First-principles data

Y2Ru2Si(001) surface [Immm, no. 71], slab: large / PET-MAD, on a structure that it relaxed and DFT didn't / CO adsorption energy from relaxation with a machine-learned potential -1.09 eV